Simulation summary

Formula; Space group; System; Functional; Remark; Transverse acoustic velocity v_T in polycrystalline form [km s⁻¹]; Debye characteristic temperature from elastic data [K]
GeLi2S4Zn; Aem2, no. 39; -; SevenNet-l3i5+D3(BJ) (machine-learned potential); -; 2.474; 307.2
Pt4Co4Ga; I4/mmm; -; GGA-PBEsol; -; 2.532; 358.4
YPd; Cmcm; on the lattice of YCu; HSE; -; 2.068; 246.8
GaMn6Pb5Zr; P-6m2, no. 187; -; r²SCAN; not the ground state; 1.941; 234.2